Calculated properties

With r2SCAN, we obtain for a Cl dopant on a S site (ClS) in a sheet of TiSnSSe3 (1 out of 6) a work function of 5.91 eV.